DFT (r2SCAN) predicts that PbAgTb [P6_3mc] has a plasma frequency of 1.88 eV, a rms Fermi velocity of 5.20 ×10⁵ m/s, a resistivity times mean free path of 80.8 ×10⁻¹⁶ Ω m², a lowest plasma frequency of 1.32 eV, a highest plasma frequency of 2.11 eV and a resistivity times mean free path along best axis of 67.2 ×10⁻¹⁶ Ω m².

DFT (r2SCAN) predicts that Mo2VTa [Pmma] has a plasma frequency of 7.05 eV, a rms Fermi velocity of 6.71 ×10⁵ m/s, a resistivity times mean free path of 7.32 ×10⁻¹⁶ Ω m², a lowest plasma frequency of 6.11 eV, a highest plasma frequency of 7.75 eV and a resistivity times mean free path along best axis of 6.21 ×10⁻¹⁶ Ω m².

DFT (r2SCAN) gives Au13Si2 [P-1] a plasma frequency of 4.75 eV, a rms Fermi velocity of 6.83 ×10⁵ m/s, a resistivity times mean free path of 16.1 ×10⁻¹⁶ Ω m², a lowest plasma frequency of 4.52 eV, a highest plasma frequency of 5.00 eV and a resistivity times mean free path along best axis of 14.5 ×10⁻¹⁶ Ω m².

DFT (r2SCAN) predicts that Mo3ScB4 [Amm2] has a plasma frequency of 3.91 eV, a rms Fermi velocity of 4.24 ×10⁵ m/s, a resistivity times mean free path of 14.2 ×10⁻¹⁶ Ω m², a lowest plasma frequency of 3.69 eV, a highest plasma frequency of 4.22 eV and a resistivity times mean free path along best axis of 12.5 ×10⁻¹⁶ Ω m².